First-principles data

r2SCAN+rVV10 gives Nb on Au(100) in pseudomorphic registry (3 atomic layers thick) a Φ of 4.57 eV, a minimum interatomic distance between the first monolayer and substrate Au of 2.88 angstrom, a mean Bader charge per first-layer atom of 0.50 e, a layer-resolved Hirshfeld spin moment per atom of the top layer, absolute value of 0.00 μB and a top-layer d-band centroid relative to the Fermi energy of 0.79 eV.

r2SCAN+rVV10 gives Mo(NMe2)4 adsorbed on Si0.5Ge0.5(100)-(2×1), with one H on each dimer atom (undissociated, 0.82 molecules/nm²) (remark: not checked against measurements; the gap nearly closes, so it's sensitive to the cell and method; one random arrangement of the alloy) a ΔE_ads (negative means binding) of -0.73 eV.

r2SCAN+rVV10//rev-vdW-DF2 predicts that an adlayer of atomic I on N/Ti-terminated TiN(100) (1.07 nm² cell) (remark: not checked against measurements) has a mean formation energy per adsorbate at 6.5 per nm², against I2(g) of -1.62 eV, a mean formation energy per adsorbate at 7.5 per nm², against I2(g) of -1.48 eV and a mean formation energy per adsorbate at 8.4 per nm², against I2(g) of -1.32 eV.

rev-vdW-DF2 gives the surface reaction CH3CCH_ads → CH3C_ads + CH_ads on C54 TiSi2(111), Si termination a length of the breaking C-C bond at the TS of 2.07 angstrom, a magnitude of the TS imaginary frequency with the slab atoms held fixed of 311 cm^-1, a net adsorbate charge at the transition state from Bader analysis of -2.64 e and a zero-point energy correction to the forward activation energy of -0.09 eV.